DFT results

With HSE06, we obtain for the (001) facet of MgS2 (No. 205) (thickness t = 9.1 Å) a calculated minimum direct band gap of 3.719 eV.
With HSE06, we obtain for the (010) facet of RbK4F5 (No. 12) (thickness t = 7.6 Å) a calculated minimum direct band gap of 6.284 eV.
With r2SCAN+rVV10, we obtain for GeAs2Te4 (No. 166) a calculated minimum direct band gap of 0.320 eV.
Calculations on AcOH (R-3m) with LDA yield a calculated minimum direct band gap of 3.363 eV.